{"formula": "CaZnAsF", "sg": "No. 129", "xc": "HSE06", "calculated lowest direct bandgap [eV]": 1.955}
{"formula": "MgGeSe2", "sg": "No. 186", "case": "on the lattice of MgGeS2", "xc": "LDA", "calculated lowest direct bandgap [eV]": 1.776}
{"formula": "rhombohedral perovskite BiAlO3", "xc": "HSE06", "calculated lowest direct bandgap [eV]": 4.158}
{"formula": "Rb2NaRhI4Br2", "sg": "C2/m", "xc": "PBEsol", "calculated lowest direct bandgap [eV]": 1.396}